PBE run on NbRbBr3 (P63/mmc, #194) finished: largest atomic magnetic moment = 1.33 μB, saturation magnetisation μ_0M_s = 0.00 T, magnetic energy difference ΔE = E_other − EFM (lowest-energy other order) = -133 meV per magnetic atom
HSEsol run on MgCs2TeS (Ima2, #46) finished: calculated Eg = 3.21 eV
r2SCAN run on Ta6K4O17 (Amm2, #38) finished: average volume per atom = 13.1 Å3/atom
r²SCAN+rVV10 run on NbI2Br2 (Immm) finished: net magnetization = 0.00 Bohr magnetons per atom
HSE06 run on Ag3TeO3 (R-3) finished: calculated Eg = 3.19 eV
HSE06 run on AcNaS2 (I41/amd, #141) finished: calculated minimum direct band gap = 3.75 eV, calculated band gap including spin-orbit coupling = 3.59 eV, crystal density = 4.68 g/cm³, energy above the convex hull of competing phases = -35 meV per atom
r2SCAN run on ReCr3O8 (P2/m, #10) finished: average volume per atom = 10.0 Å3/atom
HSE06 run on SnSe (Pm-3m, #221) finished: net magnetization = 0.00 Bohr magnetons per atom